| Formula | System | Method | Remark | Result |
|---|---|---|---|---|
| bare W(110) | reaction HfCp(NMe2)3 → C11H22HfN3* + H* (by C-H scission; HfCp(NMe2)3 = (cyclopentadienyl)tris(dimethylamido)hafnium) at a full inhibitor layer of 1-hexyne (bound by BuCCH → C6H9* + ½ H2; 5.4 per nm²), less one molecule per cell,, 1.48 nm² cell | r2SCAN+rVV10 | an unconfirmed saddle | length of the reacting C–H bond in the transition-state structure 1.80 angstrom; length of the reacting H–W bond in the transition-state structure 1.94 angstrom; length of the reacting C–W bond in the transition-state structure 3.60 angstrom |
| bare Ru(0001) | reaction HfCp(NMe2)3 → C11H22HfN3* + H* (by C-H scission; HfCp(NMe2)3 = (cyclopentadienyl)tris(dimethylamido)hafnium) at a full inhibitor layer of benzaldehyde (bound by benzaldehyde → C7H5O* + ½ H2; 2.5 per nm²), 1.57 nm² cell | r2SCAN+rVV10 | - | length of the reacting C–H bond in the transition-state structure 1.75 angstrom; length of the reacting H–Ru bond in the transition-state structure 1.75 angstrom; length of the reacting C–Ru bond in the transition-state structure 3.40 angstrom |